[LDA] In3Ga2PAs4 (Imm2), (100) surface, 4.2 Å film (remark: doubtful: it includes the strain energy of another functional's geometry): surface energy = 0.58 J/m2
[PBEsol] AuGaTe2 (P3m1), (11-20) surface, 4.4 Å film (remark: doubtful: it includes the strain energy of another functional's geometry): surface energy = 0.14 J/m2
[r2SCAN+D4] Zn-Al compound ZnAl₂ (#164), (101̄0) face, film 14.5 angstroms in thickness (remark: doubtful: it includes the strain energy of another functional's geometry): surface energy = 1.09 J/m2
[PET-MAD-S 1.6 (machine-learned potential)] rhenium aluminum boride (Re₂AlB₂) (#65), (110) face, film 5.8 angstroms in thickness: surface energy = 2.94 J/m2